Within PBEsol, polar orthorhombic (space group No. 29) Hf₀.₅Zr₀.₅O₂ co-substituted with La (6.25% of cation sites) and Ge (3.12% of cation sites) plus compensating O-site vacancies (1.56% of O sites) (zero stress, single Zr₁₅Hf₁₄La₂GeO₆₃ SQS, lowest-energy unconstrained switching path found, 32 f.u. reversed) (remark: not checked against measurements) is found to have a switching barrier of 23.0 meV per formula unit.
Within r2SCAN, orthorhombic Pca21 HfO₂ in which Ce occupies 12.5% of the cation sites as a cluster of neighbouring dopants (uniform switching with interconversion of polar and spacer layers, Hf₂₈Ce₄O₆₄ supercell, no external stress) (remark: not checked against measurements; another path to the same state is lower) is found to have a switching barrier of 52.1 meV per formula unit.
Within LDA, polar orthorhombic (Pca21) ZrO₂ with Ga on 6.25% of the cation sites and Ta on 6.25% of the cation sites (no applied stress, one quasirandom Zr₂₈Ga₂Ta₂O₆₄ supercell, single-domain homogeneous reversal, Pbcm-mediated, O crossing from one side of the cation planes to the other) (remark: not checked against measurements) is found to have a switching barrier of 123.2 meV per formula unit, an energy of the reversed state relative to the start, with the dopants left in place of 3.0 meV per formula unit and a spontaneous polarization (half the charge switched along c) of 71.0 μC/cm².
Pca2₁ Hf₀.₅Zr₀.₅O₂ with 3.12% Mg on cation sites, compensated by vacancies on 1.56% of O sites (ε = -2% (biaxial), (111) film, Zr₁₆Hf₁₅MgO₆₃ SQS supercell, uniform P reversal, oxygen moving across the cation planes via a Pbcm structure) was studied in r²SCAN+rVV10 (remark: not checked against measurements), where its switching barrier equals 131.0 meV per formula unit, its energy of the reversed state relative to the start, with the dopants left in place equals 1.5 meV per formula unit, its spontaneous polarization (half the charge switched along c) equals 65.0 μC/cm² and its spontaneous polarization (normal to the film) equals 38.8 μC/cm².
Within LDA, Pca2₁ ZrO₂ with 3.12% Mg on cation sites, compensated by vacancies on 1.56% of O sites (biaxially strained (+1%) (001) film, single Zr₃₁MgO₆₃ SQS, coherent polarization reversal through the tetragonal structure) (remark: not checked against measurements) is found to have a switching barrier of 30.9 meV per formula unit, an energy of the reversed state relative to the start, with the dopants left in place of 6.8 meV per formula unit and a spontaneous polarization (half the charge switched along c) of 49.2 μC/cm².
Within LDA, polar orthorhombic (space group No. 29) Hf₀.₅Zr₀.₅O₂ co-substituted with Al (6.25% of cation sites) and Ga (6.25% of cation sites) plus compensating O-site vacancies (3.12% of O sites) (zero stress, single Hf₁₄Zr₁₄Al₂Ga₂O₆₂ SQS, lowest-energy unconstrained switching path found, 32 f.u. reversed) (remark: not checked against measurements; the polar phase is strongly distorted) is found to have a switching barrier of 65.1 meV per formula unit.
wurtzite GaN doped with 4.17% B on the cation sites (biaxially strained (-2%) (0001) film, single Ga₄₆B₂N₄₈ SQS, coherent polarization reversal through the layered hexagonal phase) was studied in r²SCAN+rVV10 (remark: not checked against measurements), where its switching barrier equals 631.1 meV per formula unit and its energy of the reversed state relative to the start, with the dopants left in place equals 0.0 meV per formula unit.
wurtzite AlN doped with 33.3% Sc on the cation sites ((0001) film biaxially strained by 0%, one Al₃₂Sc₁₆N₄₈ SQS, P reversal in 48 f.u., lowest path found, path unconstrained) was studied in PBEsol (remark: not checked against measurements), where its switching barrier equals 59.9 meV per formula unit.
Pca2₁ Hf₀.₅Zr₀.₅O₂ with 6.25% La on cation sites, compensated by vacancies on 1.56% of O sites (ε = -2% (biaxial), (111) film, Hf₁₅Zr₁₅La₂O₆₃ SQS supercell, uniform P reversal, oxygen moving across the cation planes via a Pbcm structure) was studied in r2SCAN (remark: not checked against measurements), where its switching barrier equals 137.1 meV per formula unit, its energy of the reversed state relative to the start, with the dopants left in place equals 13.2 meV per formula unit and its spontaneous polarization (half the charge switched along c) equals 65.3 μC/cm².
ZrO₂:Ce (Pca2₁, Ce on 6.25% of cation sites) (biaxially strained (0%) (001) film, single Zr₃₀Ce₂O₆₄ SQS, coherent polarization reversal through the tetragonal structure) was studied in r²SCAN+rVV10 (remark: not checked against measurements), where its switching barrier equals 34.5 meV per formula unit, its energy of the reversed state relative to the start, with the dopants left in place equals 2.7 meV per formula unit and its spontaneous polarization (half the charge switched along c) equals 50.9 μC/cm².
polar Pca2₁ HfO₂ with cation-site Sc and anion-site F fractions of 12.5% and 6.25% respectively (no applied stress, one quasirandom Hf₂₈Sc₄O₆₀F₄ supercell, single-domain homogeneous reversal, Pbcm-mediated, O crossing from one side of the cation planes to the other) was studied in r2SCAN (remark: not checked against measurements), where its switching barrier equals 155.9 meV per formula unit, its energy of the reversed state relative to the start, with the dopants left in place equals -0.1 meV per formula unit and its spontaneous polarization (half the charge switched along c) equals 65.2 μC/cm².
Within PBEsol, ZrO₂:Si (Pca2₁, Si on 6.25% of cation sites) (at zero stress, one Zr₃₀Si₂O₆₄ SQS realization, spatially uniform switching, roles of polar and spacer layers exchanged) (remark: not checked against measurements) is found to have a switching barrier of 15.9 meV per formula unit, an energy of the reversed state relative to the start, with the dopants left in place of 0.0 meV per formula unit and a spontaneous polarization (half the charge switched along c) of 41.2 μC/cm².
Within PBEsol, polar orthorhombic (Pca21) ZrO₂ with In on 6.25% of the cation sites and Nb on 6.25% of the cation sites (zero stress, single Zr₂₈In₂Nb₂O₆₄ SQS, lowest-energy unconstrained switching path found, 32 f.u. reversed) (remark: not checked against measurements; its saddle is one of uniform reversal) is found to have a switching barrier of 35.8 meV per formula unit.
polar orthorhombic (Pca21) ZrO2 with Gd on 6.25% of the cation sites, Ce on 3.12% of the cation sites and compensating vacancies on 1.56% of the O sites (stress-free, one quasi-random Zr29Gd2CeO63 cell, uniform polarization reversal through the tetragonal structure) was studied in r2SCAN (remark: not checked against measurements), where its switching barrier equals 31.6 meV per formula unit, its energy of the reversed state relative to the start, with the dopants left in place equals 25.4 meV per formula unit and its spontaneous polarization (half the charge switched along c) equals 42.8 μC/cm².
wurtzite AlN with La on 4.17% of the cation sites (stress-free, one quasi-random Al46La2N48 cell, lowest unconstrained path found for polarization reversal in 48 formula units) was studied in HSE06 on r²SCAN+rVV10 geometries (remark: not checked against measurements), where its switching barrier equals 75.8 meV per formula unit.
Within r2SCAN, Pca2₁ ZrO₂ with 9.38% Ni on cation sites, compensated by vacancies on 4.69% of O sites (σ = 0, Zr₂₉Ni₃O₆₁ SQS (one configuration), homogeneous P reversal through P4_2/nmc) (remark: not checked against measurements; probably an upper bound) is found to have a switching barrier of 21.7 meV per formula unit.
polar orthorhombic (Pca21) ZrO2 with Y on 6.25% of the cation sites and compensating vacancies on 1.56% of the O sites ((001) film at -2% biaxial strain, one quasi-random Zr30Y2O63 cell, lowest unconstrained path found for polarization reversal in 32 formula units) was studied in HSE06 on r²SCAN+rVV10 geometries (remark: not checked against measurements), where its switching barrier equals 24.7 meV per formula unit.
Pca2₁ ZrO₂ with 3.12% Ba on cation sites, compensated by vacancies on 1.56% of O sites ((001) film biaxially strained by -2%, one Zr₃₁BaO₆₃ SQS, P reversal in 32 f.u., lowest path found, path unconstrained) was studied in r²SCAN+rVV10 (remark: not checked against measurements; the path passes a structure below both polar states), where its switching barrier equals 25.7 meV per formula unit.
polar orthorhombic (Pca21) HfO2 with Ba on 6.25% of the cation sites and compensating vacancies on 3.12% of the O sites (stress-free, one quasi-random Hf30Ba2O62 cell, uniform polarization reversal with oxygen crossing the cation planes, through Pbcm) was studied in HSE06 on r²SCAN+rVV10 geometries (remark: not checked against measurements), where its switching barrier equals 159.7 meV per formula unit.
wurtzite AlN with Y on 16.7% of the cation sites ((0001) film at -3% biaxial strain, one quasi-random Al40Y8N48 cell, lowest unconstrained path found for polarization reversal in 48 formula units) was studied in HSE06 on r²SCAN+rVV10 geometries (remark: not checked against measurements), where its switching barrier equals 59.2 meV per formula unit.
Within r²SCAN+rVV10, Pca2₁ HfO₂ with 12.5% B on cation sites, compensated by vacancies on 3.12% of O sites (no applied stress, one quasirandom Hf₂₈B₄O₆₂ supercell, single-domain homogeneous reversal, Pbcm-mediated, O crossing from one side of the cation planes to the other) (remark: not checked against measurements) is found to have a switching barrier of 232.7 meV per formula unit, an energy of the reversed state relative to the start, with the dopants left in place of -10.1 meV per formula unit and a spontaneous polarization (half the charge switched along c) of 79.5 μC/cm².
Pca2₁ Hf₀.₅Zr₀.₅O₂ with 12.5% Sc on cation sites, compensated by vacancies on 3.12% of O sites (at zero stress, one Hf₁₄Zr₁₄Sc₄O₆₂ SQS realization, spatially uniform switching, roles of polar and spacer layers exchanged) was studied in HSE06 on r²SCAN+rVV10 geometries (remark: not checked against measurements), where its switching barrier equals 36.6 meV per formula unit.
wurtzite GaN doped with 8.33% La on the cation sites (biaxially strained (-2%) (0001) film, single Ga₄₄La₄N₄₈ SQS, coherent polarization reversal through the layered hexagonal phase) was studied in PBEsol (remark: not checked against measurements), where its switching barrier equals 522.4 meV per formula unit, its energy of the reversed state relative to the start, with the dopants left in place equals 0.9 meV per formula unit and its spontaneous polarization (half the charge switched along c) equals 134.6 μC/cm².
Within PBEsol, GaN (wurtzite), Sc content 25% of all cation sites, adjacent basal planes filled in turn by Sc (lowest unconstrained ferroelectric switching pathway identified for 48 f.u., Ga₃₆Sc₁₂N₄₈ supercell, zero external stress) (remark: not checked against measurements) is found to have a switching barrier of 79.3 meV per formula unit.
Pca2₁ ZrO₂ with 6.25% Sc on cation sites, compensated by vacancies on 1.56% of O sites (biaxially strained (-3%) (111) film, single Zr₃₀Sc₂O₆₃ SQS, coherent polarization reversal through the tetragonal structure) was studied in r2SCAN (remark: not checked against measurements), where its switching barrier equals 13.4 meV per formula unit, its energy of the reversed state relative to the start, with the dopants left in place equals -2.5 meV per formula unit and its spontaneous polarization (half the charge switched along c) equals 51.1 μC/cm².
Within HSE06 on r²SCAN+rVV10 geometries, Pca2₁ ZrO₂ with 3.12% Sr on cation sites, compensated by vacancies on 1.56% of O sites (ε = 0% (biaxial), (001) film, Zr₃₁SrO₆₃ SQS supercell, uniform P reversal, oxygen moving across the cation planes via a Pbcm structure) (remark: not checked against measurements) is found to have a switching barrier of 161.9 meV per formula unit.
Within LDA, wurtzite ZnO doped with 16.7% Mg on the cation sites ((0001) film biaxially strained by 0%, one Zn₄₀Mg₈O₄₈ SQS, P reversal in 48 f.u., lowest path found, path unconstrained) (remark: not checked against measurements) is found to have a switching barrier of 64.4 meV per formula unit.
Within HSE06 on r²SCAN+rVV10 geometries, polar orthorhombic (Pca21) HfO2 with Y on 6.25% of the cation sites and Nb on 6.25% of the cation sites (stress-free, one quasi-random Hf28Y2Nb2O64 cell, uniform polarization reversal through the tetragonal structure) (remark: not checked against measurements) is found to have a switching barrier of 58.9 meV per formula unit.
Within r²SCAN+rVV10, wurtzite-structure AlN with 12.5% cation-site occupancy by germanium and 4.17% charge-compensating metal-site vacancies (stress-free, one Al₄₀Ge₆N₄₈ SQS, homogeneous ferroelectric reversal along the path through the layered-hexagonal nonpolar reference) (remark: not checked against measurements) is found to have a switching barrier of 226.5 meV per formula unit, an energy of the reversed state relative to the start, with the dopants left in place of 9.8 meV per formula unit and a spontaneous polarization (half the charge switched along c) of 135.0 μC/cm².
polar orthorhombic (Pca21) HfO2 with Ca on 3.12% of the cation sites and compensating vacancies on 1.56% of the O sites ((111) film at +1% biaxial strain, one quasi-random Hf31CaO63 cell, uniform polarization reversal through the tetragonal structure) was studied in PBEsol (remark: not checked against measurements; the tetragonal structure is no minimum here, so the path may pass by others), where its switching barrier equals 56.8 meV per formula unit, its energy of the reversed state relative to the start, with the dopants left in place equals 12.4 meV per formula unit and its spontaneous polarization (half the charge switched along c) equals 47.8 μC/cm².
Pca2₁ ZrO₂ with 6.25% Sc on cation sites, compensated by vacancies on 1.56% of O sites (σ = 0, Zr₃₀Sc₂O₆₃ SQS (one configuration), homogeneous P reversal through P4_2/nmc) was studied in r²SCAN+rVV10 (remark: not checked against measurements), where its switching barrier equals 29.8 meV per formula unit, its energy of the reversed state relative to the start, with the dopants left in place equals 4.4 meV per formula unit and its spontaneous polarization (half the charge switched along c) equals 49.6 μC/cm².
Within LDA, Pca2₁ HfO₂ with 6.25% Al on cation sites, compensated by vacancies on 1.56% of O sites (ε = -1% (biaxial), (111) film, Hf₃₀Al₂O₆₃ SQS supercell, uniform P reversal, oxygen moving across the cation planes via a Pbcm structure) (remark: not checked against measurements) is found to have a switching barrier of 140.4 meV per formula unit, an energy of the reversed state relative to the start, with the dopants left in place of 8.7 meV per formula unit and a spontaneous polarization (half the charge switched along c) of 70.6 μC/cm².